First-principles data

Task: estimate the r²SCAN result for a (170)-oriented surface of Lu-Cu-Ga compound LuCuGa2 (#63).
Answer: γ_surf 1.26 J/m²